Calculated properties

According to HISS, triclinic SrMg₂Sn₄ [P1̄] has a DOS within ~0.4 eV of EF of 0.310 states/eV per atom. At the DFT (r2SCAN) level, Ga substituting for Cu in SrCu3O4 [Pm-3n] (1 in 12) shows a substitution energy of -1.71 eV. According to DFT (r2SCAN), a neutral barium-on-bismuth antisite (Ba(Bi)) in monoclinic BaAgBiS₃ [P2₁/m] (24-atom host supercell) has an average outward movement of the atoms coordinating the defect site of 0.171 Å and a largest displacement of a host atom of 0.242 Å. According to hybrid DFT (HSE06), a neutral nickel monovacancy (V(Ni)) (next to 3 Ni and 3 Si) in trigonal Sr₂Ni₄GeSi [P3̄m1] (32-atom host supercell) has a DOS within ~0.4 eV of EF of 0.429 states/eV per atom. At the r²SCAN+rVV10 level, a (1 0 0)-oriented surface of tetragonal CaNiRuGe₂ [I4̄m2] (thickness t = 8.0 Å) shows a calculated band-gap energy of 0.00 eV. According to DFT-PBEsol, monoclinic Be₂Sn₂PAs₃ [C2] has a formation energy of -0.18 eV per atom. According to DFT-PBEsol, a (0001)-oriented surface of hexagonal ZrCu₃ [P6₃/mmc] (thickness t = 10.4 Å) has a work function φ of 4.29 eV. At the DFT (r2SCAN) level, the (100) surface of Be2HgZn3S6 [C2] (5.6 Å film) shows an electron affinity of 3.66 eV. At the hybrid DFT (HSE06) level, orthorhombic Rb₄Zn₂PbSn [Amm2] shows a calculated max. energy gap near EF of 0.684 eV and a calculated occupied-unoccupied gap of 0.684 eV. At the MACE-MPA-0 (machine-learned potential) level, a neutral neon interstitial (Neᵢ) in tetragonal CsKNa₂Te₂ [P4mm] (24-atom simulation cell, with respect to the elemental phases) shows a formation energy E_f of 0.18 eV. At the r²SCAN+SOC level, a neutral niobium monovacancy (V(Nb)) (site 3 of 4) in monoclinic Ta₂Nb₄C₃ [Cm] (27-atom host supercell) shows a DOS within ~0.4 eV of EF of 0.432 states/eV per atom. According to DFT-PBEsol, a bismuth dopant on a titanium site (Bi(Ti)) in LiNbO3-type ZnTiO₃ [R3c] (substituted fraction x = 1/8) has a calculated max. energy gap near EF of 1.492 eV and a calculated occupied-unoccupied gap of 0.000 eV. When undoped ZnTiO3 (R-3) is measured, the band gap is 3.06 eV. At the DFT-PBEsol level, a sodium dopant on a nickel site (Na(Ni)) in CuAu-type NiPt (substituted fraction x = 1/16) shows a DOS within ~0.4 eV of EF of 1.451 states/eV per atom, a spin polarization near EF of -32.59 %, a total spin magnetic moment of the cell of 15.04 Bohr magnetons and a maximum site-projected spin moment of 0.795 Bohr magnetons. According to AM05, MgPb2SnSe2S2 [P21/m] has a directionally averaged hole effective mass (harmonic mean) of 0.180 m₀. According to DFT (LDA), orthorhombic Y₃Sc₂InN₆ [Pmm2] (remark: doubtful: it includes the strain energy of another functional's geometry) has a formation energy of -1.74 eV per atom. At the BEEF-vdW level, a germanium dopant on a tin site (Ge(Sn)) in tetragonal Rh₂In₂Sn [P4/mbm] (substituted fraction x = 1/6) shows a substitution energy of 0.26 eV. At the GW (G0W0@r²SCAN) level, α-SrTa₂O₆ shows a calculated max. energy gap near EF of 4.998 eV and a calculated occupied-unoccupied gap of 4.998 eV. As measured, it has a band gap of 4.4 eV (orthorhombic). According to r²SCAN+D3(BJ), a (0 1 0)-oriented surface of monoclinic Y₂RhSi₂ [C2/m] (thickness t = 8.3 Å) (remark: doubtful: it includes the strain energy of another functional's geometry) has a surface energy per unit area of 2.01 J/m². According to vdW-DF3-opt1, a nitrogen dopant on a carbon site (N(C)) (next to 4 Si) in orthorhombic Ti₂Si₃C₅ [Imm2] (substituted fraction x = 1/25) has a substitution energy of -1.84 eV. At the r²SCAN+SOC level, rhombohedral BaPd₂Au [R3̄m] shows a volume of 24.6 Å³ per atom. At the PBEsol+SOC level, a neutral gallium monovacancy (V(Ga)) (site 3 of 3) in trigonal Ga₃BN₃P [P3m1] (32-atom host supercell) (remark: doubtful: the moment doesn't fit the electron count, so bands are partly filled on this k-mesh) shows a total spin magnetic moment of the cell of 2.001 Bohr magnetons, a maximum site-projected spin moment of 0.393 Bohr magnetons and a max. abs. orbital moment on a single atom of 0.000 Bohr magnetons. At the DFT-PBEsol level, the (010) surface of Ca2LaTaO6 [C2/m] (8.8 Å film) (remark: doubtful: the cells may differ in a second way, such as a distortion that only some of them made, so their differences needn't come from the stated change) shows an electron affinity of 3.61 eV. At the hybrid DFT (HSE06) level, a sulfur dopant on an oxygen site (S(O)) (2-fold site) in orthorhombic BaVO₃Cl [Pnma] (substituted fraction x = 1/24) shows an a of 10.57 Å, a unit-cell edge length b of 5.249 Å, a unit-cell parameter c of 7.610 Å, an average distance from the dopant site to its nearest neighbor of 2.037 Å and a lattice volume change on a per-atom basis of 2.283 %. At the PBEsol+DMFT level, a (0001)-oriented surface of rhombohedral Co₃Zn₂Ge₂ [R3̄m] (thickness t = 6.4 Å) shows a maximum long-time d-shell magnetic moment in the paramagnetic phase of 0.222 Bohr magnetons, a maximum instantaneous local moment of a d shell of 1.365 Bohr magnetons and a m*/m_band of 1.337.